Q: What does r2SCAN+rVV10 give for SnCe₂Cs₂S₆ (C2/m, No. 12)?
A: The electron occupation of the 5p subshell per cesium atom is 6.0, the barycentre of the filled part of the Cs 5p band referenced to the valence band edge Ev is -8.55 eV, the electron occupation of the 5d subshell per cerium atom is 2.1, the electron occupation of the 4f subshell per cerium atom is 1.0, the barycentre of the filled part of the Ce 4f band referenced to the valence band edge Ev is -1.39 eV and the electron occupation of the 5s subshell per tin atom is 1.8.

Task: estimate the r2SCAN meta-GGA result for Al₂Cu₃FeHf₂ (P3m1, No. 156).
Answer: electron occupation of the 3p subshell per aluminum atom 2.6 and EF-referenced center of mass of the occupied Al 3p partial DOS -3.04 eV

Q: What does r2SCAN meta-GGA give for Au₆Ag₃Mn (P1̄, No. 2)?
A: The electron occupation of the 3d subshell per manganese atom is 5.4, the EF-referenced center of mass of the occupied Mn 3d partial DOS is -3.61 eV, the electron occupation of the 4d subshell per silver atom is 9.9, the EF-referenced center of mass of the occupied Ag 4d partial DOS is -4.64 eV, the electron occupation of the 5d subshell per gold atom is 9.8 and the EF-referenced center of mass of the occupied Au 5d partial DOS is -4.45 eV.

Q: What does r2SCAN meta-GGA give for In₂Rh₂Ba (C2/m, No. 12)?
A: The electron occupation of the 5p subshell per barium atom is 5.9, the EF-referenced center of mass of the occupied Ba 5p partial DOS is -13.54 eV, the electron occupation of the 4d subshell per rhodium atom is 8.5, the EF-referenced center of mass of the occupied Rh 4d partial DOS is -2.13 eV, the electron occupation of the 5s subshell per indium atom is 1.3 and the EF-referenced center of mass of the occupied In 5s partial DOS is -5.67 eV.

Task: estimate the r2SCAN meta-GGA result for Al₃Ga₂Ag₆ (R3̄m, No. 166).
Answer: electron occupation of the 3p subshell per aluminum atom 2.4 and EF-referenced center of mass of the occupied Al 3p partial DOS -4.05 eV

Q: What does r2SCAN+rVV10 give for Co2AuTa4Se12 (C2/m)?
A: The electron occupation of the 3d subshell per cobalt atom is 7.8, the EF-referenced center of mass of the occupied Co 3d partial DOS is -2.24 eV, the electron occupation of the 5d subshell per gold atom is 9.3, the EF-referenced center of mass of the occupied Au 5d partial DOS is -5.72 eV, the electron occupation of the 5d subshell per tantalum atom is 3.9 and the electron occupation of the 4p subshell per selenium atom is 4.3.

Q: What does r2SCAN meta-GGA give for AgHg2PO4 (Pbam)?
A: The electron occupation of the 2p subshell per oxygen atom is 5.1 and the barycentre of the filled part of the O 2p band referenced to the valence band edge Ev is -3.42 eV.

Task: estimate the r2SCAN+U+rVV10 result for Mn₃AgI₈ (C2/m, No. 12).
Answer: electron occupation of the 4d subshell per silver atom 9.8, EF-referenced center of mass of the occupied Ag 4d partial DOS -3.54 eV, electron occupation of the 3d subshell per manganese atom 5.2, EF-referenced center of mass of the occupied Mn 3d partial DOS -4.05 eV, electron occupation of the 5p subshell per iodine atom 5.5 and EF-referenced center of mass of the occupied I 5p partial DOS -2.15 eV

Task: estimate the r2SCAN meta-GGA result for GaFe₁₄Si (P4/mmm, No. 123).
Answer: electron occupation of the 3p subshell per silicon atom 3.3 and EF-referenced center of mass of the occupied Si 3p partial DOS -4.64 eV

Task: estimate the r2SCAN+rVV10 result for PaKRbBr₆ (P3̄1c, No. 163).
Answer: electron occupation of the 4p subshell per rubidium atom 6.0, barycentre of the filled part of the Rb 4p band referenced to the valence band edge Ev -11.25 eV, electron occupation of the 3p subshell per potassium atom 6.0, barycentre of the filled part of the K 3p band referenced to the valence band edge Ev -13.94 eV, electron occupation of the 6d subshell per protactinium atom 2.2 and electron occupation of the 5f subshell per protactinium atom 1.8

Q: What does r2SCAN meta-GGA give for GaNaH₃BP₂O₁₀ (C2/c, No. 15)?
A: The electron occupation of the 4s subshell per gallium atom is 0.5, the barycentre of the filled part of the Ga 4s band referenced to the valence band edge Ev is -7.00 eV, the electron occupation of the 4p subshell per gallium atom is 0.8, the barycentre of the filled part of the Ga 4p band referenced to the valence band edge Ev is -4.73 eV, the electron occupation of the 1s subshell per hydrogen atom is 0.4 and the barycentre of the filled part of the H 1s band referenced to the valence band edge Ev is -6.67 eV.

Q: What does r2SCAN meta-GGA give for Zn₂Au₃Pd₃ (P6̄2m, No. 189)?
A: The electron occupation of the 4d subshell per palladium atom is 9.5, the EF-referenced center of mass of the occupied Pd 4d partial DOS is -2.74 eV, the electron occupation of the 5d subshell per gold atom is 9.8, the EF-referenced center of mass of the occupied Au 5d partial DOS is -4.22 eV, the electron occupation of the 3d subshell per zinc atom is 10 and the EF-referenced center of mass of the occupied Zn 3d partial DOS is -7.40 eV.